Computed values

We ran LDA on Sn₂CuCoAg₄ (Pm) (1/1 superlattice) (remark: doubtful: it includes the strain energy of another functional's geometry) and found that its E_f is 0.09 eV per atom. We ran HSE06@PBE on SiSe₂ (Ibam) and found that its calculated band gap is 2.37 eV. Experiment gives SiSe2 (phase not stated) a band gap of 2.4 eV.